Q: What does DFT (PBEsol) give for TiMoTc2 (Fm-3m)?
A: The logarithmic average phonon frequency ω_log is 24.6 meV and the electron–phonon coupling constant times mean square phonon energy is 151 meV².